Calculated properties

Within PET-OMAD-S (machine-learned potential), Cd2SSe [#8] (Cm-ordered, unlike-pair fraction 50%) is found to have an E − E(Cm order, 44% unlike pairs) of -0.884 meV per atom.